DFT results

Compound  Case  Theory  Remark  Ru 3d5/2 relative binding energy (substrate line set to zero) [eV]
pristine RuAl (110) facet  surface Ru atom (bonded to H, 6 Al and 4 Ru; level with the adsorbate-free surface's top heavy atom) beside reacted dicobalt hexacarbonyl tert-butylacetylene (split into C10H9Co2O4 (on Al and Ru), 2 × CO (on Ru) and H (on Ru)), adsorbed at a surface density of 1.00 × 10¹⁴ per cm²  PBEsol ΔSCF on r²SCAN+rVV10 geometries  its lab check passed, but had no case like this; other products may be lower  -0.10